Simulation summary

* hexagonal ZrSeTe (space group P-6m2): DFT (PBE) (remark: doubtful: it includes the strain energy of another functional's geometry) heat of formation -1.0 eV per atom
* monoclinic ordered GaP0.5As0.5 (space group Cm): vdW-DF (remark: doubtful: it includes the strain energy of another functional's geometry) heat of formation -0.4 eV per atom
* rhombohedral GaBP2 (space group R3m): DFT (PBEsol) heat of formation -0.2 eV per atom
* rhombohedral scandium gallium oxide ScGaO3 (space group R-3): DFT-LDA heat of formation -3.0 eV per atom